1. monoclinic HfO2 (#14), Au_Hf, lowest formation energy configuration for each q: DFT-HSE06 (remark: not checked against measurements) lowest eigenvalue of the elastic dipole tensor in charge state -1, with the Fermi level at the VBM (positive for lattice expansion) 1.6 eV, elastic dipole P_mid (intermediate eigenvalue, positive for outward expansion of the crystal), charge -1, E_F = VBM 7.2 eV, most positive principal value of the elastic dipole tensor for charge state -1, Fermi level pinned at the VBM (positive for an expansive defect) 12.9 eV
2. H-decorated Σ5 (310)[001] symmetric tilt GB in face-centred cubic Ir, interstitial site, solute coverage 4.28 atoms/nm²: PBEsol + Landauer transport (remark: the same calculation in r2SCAN missed its lab check on pure metals' clean boundaries; may not be converged) change in specific resistance relative to the clean grain boundary 0.007 fΩ m², AR 0.791 fΩ m², electron reflection coefficient R (mean) 61.9 %, area-normalized Landauer conductance 0.7829 ×10¹⁵ S/m²
3. amorphous Ga-Zn-O with Ga:Zn = 1:5, O atom (neighbours Zn at 1.94 Å (which has 4 O), Ga at 1.94 Å (5 O), Zn at 1.95 Å (3 O), Zn at 2.04 Å (5 O); 4.56 Å from the defect) at an O vacancy holding one H (charge 0; as H on metal; the missing O was bonded to 1 Ga and 2 Zn; nearest metals Ga at 1.6 Å, Zn at 2.1 Å, Zn at 2.9 Å, Zn at 3.1 Å and Zn at 3.5 Å): DFT-r2SCAN (remark: not checked against measurements; a learned potential made the glass; this form is never the stable one in HSE06) oxygen-17 isotropic hyperfine coupling (HFC) -24.7 MHz, principal ¹⁷O HFCC (smallest in magnitude) -15.8 MHz, principal ¹⁷O HFCC (middle in magnitude) -16.0 MHz, ¹⁷O hyperfine coupling A_zz (largest-magnitude principal value) -42.2 MHz
4. SiBr2/Mo(110) adsorption system: detailed balance with unit sticking on r2SCAN+rVV10//rev-vdW-DF2 (remark: the same calculation in rev-vdW-DF2 missed its lab check on binding energies; some starts fell apart, so it may be short-lived) log10 of the desorption rate constant in s⁻¹ at 200 °C -22.2, log10 of the desorption rate constant in s⁻¹ at 300 °C -15.5, log10 of the desorption rate constant in s⁻¹ at 400 °C -10.8
5. O-covered cubic TaN(100) at a coverage of 20.8 O atoms/nm², starting from the clean surface, surface unit cell of 0.77 nm²: r2SCAN+rVV10 (remark: a rebuilt layer, which a real surface needn't reach; from a provisional projection; r2SCAN+rVV10's magnetism here may be an artefact; the slab may be too thin; the starting surface has a lower form) mean ICOHP per O–Ta bond for added O coordinated to 2 Ta and lying more than 0.6 Å below at least one of them -7.50 eV, avg. O-Ta ICOBI bond order (added O bonded to 2 Ta, ≥1 of them over 0.6 Å above it) 0.95
6. rutile TiO2, (100) film clamped to the lattice of MoO2, space group C2, the ideal rutile cell's axes: DFT-PBEsol (remark: the same calculation in r2SCAN+rVV10 missed its lab check; r2SCAN+rVV10 missed a lab check of how strain shifts anatase's soft mode; undoped rutile TiO2 comes out much too soft) soft-mode frequency along the a axis 132 cm^-1, b-axis soft-mode frequency 129 cm^-1, ω_soft (E ∥ c) 174 cm^-1, fraction of the a-axis ionic permittivity due to the soft mode 0.13, ratio of the soft-mode dielectric strength to the ionic permittivity along b 0.23, fractional soft-mode contribution to ε_ion along c 0.94
7. aluminum in place of an tantalum atom in amorphous Ru50Ta50, mean value over the sites sampled: DFT-r2SCAN (remark: this method missed its lab check; a learned potential made the glass; only 1 site gave a value; sites were chosen for an easy hop of the host's atom) ΔQ relative to Ta self-diffusion (ΔE_m − E_b, vacancy mechanism, E_b > 0 for attraction) -1.05 eV
8. wurtzite GaN with Nd on 8.33% of the cation sites, stress-free, one quasi-random Ga44Nd4N48 cell: r2SCAN+rVV10 volume per cation site 23.83 Å^3, c-to-a ratio 1.615, mean u parameter 0.3790
9. bare (001)-oriented monoclinic WO3 surface, ordered monolayer of the thiol C2H6S (R-SH → RS* + H*, R = ethyl, H* on a surface anion), 1.84 × 10¹⁴ molecules/cm², 1 per cell: rev-vdW-DF2 (remark: this kind of calculation missed its lab check; protons moved, so the layer isn't quite the equation's product) monolayer thickness (top atom of the uncoated surface to top atom of the molecules, excluding H) 2.5 Å
10. Hf (#194): RPBE cohesive energy (E_coh) 5.89 eV per atom [measured: Hf (α, A3, P63/mmc): cohesive energy 148 kcal/mol (heat of sublimation at 298 K)]
11. aqueous cleavage of the Si-N bond of Si(NH2)2F-NHSiH3 (a cluster model of silicon nitride) by water (helped by NH4⁺), microsolvated by 3 extra waters, 1 mol/L etchant, associative route: PBE0-D3(BJ)/SMD//B3LYP-D4 (remark: this method missed its lab check) free energy of the pre-reaction complex with respect to the isolated reactants at 25 °C 18.3 kJ/mol, activation free energy from the separated reactants to the first transition state (Si–O bond formation) at 25 °C 41.6 kJ/mol, relative Gibbs energy of intermediate 1 (adduct, 25 °C, separated reactants = 0) 31.0 kJ/mol, Gibbs free energy of the second transition state (H transfer) relative to the separated reactants at 25 °C 35.5 kJ/mol, G_rel of intermediate 2 (adduct, 25 °C, reference: reactants at infinite separation) 30.3 kJ/mol, Gibbs free energy of TS3 (2 H transfers) relative to the separated reactants at 25 °C 30.7 kJ/mol
12. AlN(0001) with 3/4 ML NH2 and 1/4 ML NH3 on the top-layer Al atoms, bis(cyclopentadienyl)dihydridomolybdenum adsorbed, 1.00 nm² surface unit cell: transition-state theory on r2SCAN+rVV10 (remark: not checked against measurements; the polar slab has an unscreened field) Arrhenius E_a for molecular desorption at 250 °C 0.59 eV, log10 of the prefactor of molecular desorption in s⁻¹ at 250 °C 16.9, log10 k_des (k_des in s⁻¹) for desorption of the intact molecule at 150 °C 9.9, log10 k_des (k_des in s⁻¹) for desorption of the intact molecule at 250 °C 11.3, log10 k_des (k_des in s⁻¹) for desorption of the intact molecule at 350 °C 12.1, log10 k_des (k_des in s⁻¹) for desorption of the intact molecule at 450 °C 12.8
13. amorphous Ta2O5 surface with an OH density of 4.7 nm⁻², tricarbonyl(trimethylenemethane)ruthenium adsorbed on a full inhibitor layer of ethanol (bound by EtOH + OH* → C2H5O* + H2O; 4.7 per nm²), 1.27 nm² surface unit cell: transition-state theory on ωB97M-V//r2SCAN+rVV10 (remark: not checked against measurements; one patch of a glass that a learned potential made; the slab has a lower form; with estimated vibrations) log10 k_des (k_des in s⁻¹) for desorption of the intact molecule at 150 °C 12.0
14. interstitial O near the interface of amorphous SiO2 on amorphous InGaZnO4, 3.0 Å into the amorphous InGaZnO4 from interface 2, bonded to 1 In + 1 O at charge +1, bonded to 3 In at charge -2, Fermi level at the VBM of amorphous InGaZnO4, against O2 molecules: DFT-r2SCAN (remark: one site in one model; includes a wider rearrangement of the stack; not checked against measurements) E_f (q = +1) -0.17 eV, E_f (q = 0) 0.31 eV
15. 5-layer stack of H-MoTe2 in AbA CaC AbA CaC AbA stacking, stacking listed bottom to top, anions in uppercase: r2SCAN+rVV10 (remark: not checked against measurements) E_VBM(Γ) − E_vac (top side) -5.013 eV, share of the VBM partial charge density in layer 1 from the bottom 4 %, share of the VBM partial charge density in layer 2 from the bottom 24 %, share of the VBM partial charge density in layer 3 from the bottom 42 %, share of the VBM partial charge density in layer 4 from the bottom 24 %, share of the VBM partial charge density in layer 5 from the bottom 4 %
16. gaseous Mo(CO)(NH3), name: ammine(carbonyl)molybdenum: binary-encounter-Bethe (BEB) theory on Hartree-Fock orbitals with an ωB97M-V threshold (remark: not checked against measurements; Hartree-Fock's electronic state may differ from DFT's) σ_ion (total, electron impact, 50 eV) 11.9 Å², σ_ion (total, electron impact, 70 eV) 12.5 Å², σ_ion (total, electron impact, 100 eV) 12.1 Å², σ_ion (total, electron impact, 200 eV) 9.69 Å², σ_ion (total, electron impact, 500 eV) 5.77 Å², σ_ion (total, electron impact, 1000 eV) 3.52 Å²
17. an isolated pair of neutral Li and Sr atoms, lowest electronic state found, head-on collision, by centre-of-mass energy: scalar-relativistic CCSD(T) (remark: not checked against measurements) distance of closest approach at 1 eV 2.450 Å, distance of closest approach at 3 eV 1.904 Å, distance of closest approach at 30 eV 1.058 Å, distance of closest approach at 100 eV 0.730 Å, distance of closest approach at 300 eV 0.4995 Å, distance of closest approach at 1000 eV 0.3025 Å
18. amorphous InGaZnO_x (In/Ga/Zn molar ratio 5/1/6), In atom (bonded to 5 O and 1 H; to 6 O without the defect; 1.93 Å from the defect) at an O vacancy holding one H (charge +1; as H on metal; the missing O was bonded to 1 In and 3 Zn; nearest metals Zn at 1.8 Å, In at 2.1 Å, Zn at 2.4 Å, Zn at 2.4 Å and In at 3.6 Å): DFT-r2SCAN (remark: not checked against measurements; a learned potential made the glass; without the cell's charged background, about 0.2 eV higher per unit of positive charge; with the core hole its sign may differ) initial-state In 1s binding energy relative to the average for indium in the defect-free film -0.03 eV, initial-state ΔBE(In 1s) vs. the same atom without the defect 0.38 eV
19. gas-phase dissociative ionization e⁻ + TiCp(OH) → TiCp + OH⁺ + 2 e⁻: PBE0-D3(BJ)//ωB97X-D3(BJ) (remark: not checked against measurements; a ground state's spin is unsure) minimum energy thermochemically required for the reaction at 0 K 18.31 eV
20. alpha-Co, Va_Co-mediated Ge_Co diffusion, path: the lowest for long-range travel: RPBE migration energy barrier 0.94 eV
21. Cu (#225), substitutional-interstitial Zn-N pair (Zn on the Cu site), supercell, N_sites = 108: DFT-r2SCAN pair separation r(Zn–N) for the most stable structure identified 4.02 Å
22. BN (#216), (111) intrinsic stacking fault, with a periodicity of 48 Å: DFT-r2SCAN (remark: not checked against measurements) calculated reference band gap, defect-free bulk 4.996 eV
23. rutile O2Sn (#136), In_Sn-H_i pair, lowest formation energy configuration for each q: DFT-HSE06 (remark: not checked against measurements) relaxation volume of the defect with charge +1, electron chemical potential at the VBM 7.3 Å^3, relaxation volume (charge state +1, electron reservoir at the CBM) 16.2 Å^3
24. a-InGaZnO4 at a low density of 4.75 g/cm³, Ga atom (bonded to 4 O; 3.67 Å from the defect) (the lower in coupling of 2 such) at an O vacancy holding one H (charge +1; as H on metal; the missing O was bonded to 2 In, 1 Ga and 1 Zn; nearest metals Ga at 2.0 Å, In at 2.0 Å, In at 2.5 Å, Zn at 2.8 Å and Zn at 3.5 Å): DFT-r2SCAN (remark: such values missed their lab check; a learned potential made the glass) ⁷¹Ga QCC (C_Q) -20.3 MHz, electric-field-gradient (EFG) asymmetry η 0.88
25. SiFN(CH3)2 on tetragonal WSi2(112) with Si termination: rev-vdW-DF2 Bader charge on the adsorbate (net) -0.30 e, work function change upon adsorption at one adsorbate per 1.24 nm² -0.71 eV, largest harmonic frequency of the adsorbed species 3029 cm^-1
26. gas-phase dissociative ionization e⁻ + Zn(OH)(dmap) → Zn(dmap) + OH⁺ + 2 e⁻, dmap: 1-dimethylamino-2-propoxo: B2GP-PLYP-D3(BJ)//ωB97X-D3(BJ) (remark: not checked against measurements) minimum energy thermochemically required for the reaction at 0 K 17.26 eV
27. gas-phase reaction Ga(SH)3 → Ga(SH)2 + SH: a collision-limit estimate on ωB97M-V//PBE0-D3(BJ) (remark: not checked against measurements) log10 k_∞ (s⁻¹), upper bound, 200 °C -19.1, log10 k_∞ (s⁻¹), upper bound, 300 °C -12.6, log10 k_∞ (s⁻¹), upper bound, 400 °C -8.1
28. the reaction CH3Br* → CH3* + Br* on Si-terminated NbSi2(10-12): rev-vdW-DF2 (remark: not checked against measurements) reaction energy with each species adsorbed separately -1.92 eV
29. cleavage of the Si–Si bond in the Si cluster model Si(SiH3)F2-SiH3 by HCl in water, associative mechanism, 3 additional explicit waters, preformed etchant complex at 1 mol/L: LC-ωPBE-D3(BJ)/SMD//B3LYP-D4 (remark: this method missed its lab check; in ωB97M-V/SMD it lies below a neighboring minimum, so is no barrier from that side) free energy of TS1 (Si–Cl formation with H transfer) relative to the isolated reactants at 25 °C 19.3 kJ/mol
30. the reaction CH3Cl* → CH3* + Cl* on Ru/Si-terminated CsCl-type RuSi(110): harmonic transition-state theory on r2SCAN+rVV10//rev-vdW-DF2 (remark: the same calculation in rev-vdW-DF2 missed its lab check on barriers) log10(k_f/s⁻¹) at 200 °C 1.3, log10(k_f/s⁻¹) at 300 °C 3.4, log10(k_f/s⁻¹) at 400 °C 4.9, base-10 logarithm of the per-site reverse rate constant in s⁻¹ at 300 °C and unit coverages -1.6, log10 of the reaction probability per gas-surface collision at 300 °C -7.0
31. the reaction CHC(O)O* + O* → CC(O)O* + OH* on Ru(10-15): rev-vdW-DF2 (remark: this method missed its lab check) E_a relative to separately adsorbed reactants 1.67 eV
32. acid hydrolysis of the Ga–O bond in the Ga2O3 cluster model Ga(OH)2(H2O)-OGa(OH)2(H2O) by aqueous H3O⁺, 3 extra explicit H2O, [etchant] = 1 M, hydrolysis pathway: ωB97M-V/C-PCM//B3LYP-D4 (remark: this method missed its lab check; includes the metal's uptake of water; the metal may hold too few waters; forms with a further bridge, which can be much lower, were left out) free energy of the pre-reaction complex with respect to the isolated reactants at 25 °C -14.6 kJ/mol, ΔG‡ (Ga–O cleavage, 25 °C, vs. separated reactants) 15.4 kJ/mol, relative free energy of the product complex (PC) at 25 °C, with the sum of the isolated reactants set to zero 0.5 kJ/mol